formula	system	method	remark	quadrupole coupling C_Q of ⁶⁷Zn [MHz]	field-gradient asymmetry η
amorphous In-Ga-Zn oxide (In:Ga:Zn = 2:1:3)	Zn atom (neighbours O at 1.99, 2.05 and 2.06 Å; H at 1.60 Å; nearest metal Zn at 2.70 Å; 1.6 Å from the defect) at an O vacancy holding two H (charge 0; as two H on metals; the missing O was bonded to 2 In and 2 Zn; nearest metals In at 2.2 Å, In at 2.2 Å, Zn at 2.4 Å, Zn at 3.1 Å and Zn at 3.1 Å)	r²SCAN	such values missed their lab check; a learned potential made the glass	-21.9	0.64
amorphous Ga-Zn-O with Ga:Zn = 5:1	Zn atom (neighbours O at 1.89, 2.09 and 2.11 Å; H at 1.67 Å; nearest metal Ga at 2.70 Å; 1.67 Å from the defect) at an O vacancy holding one H (charge -1; as H on metal; the missing O was bonded to 2 Ga and 1 Zn; nearest metals Ga at 1.4 Å, Ga at 1.8 Å, Zn at 2.8 Å, Ga at 3.2 Å and Ga at 3.3 Å)	HSE06 on r2SCAN geometries	such values missed their lab check; a learned potential made the glass; metals trap two of the electrons	-27.8	0.24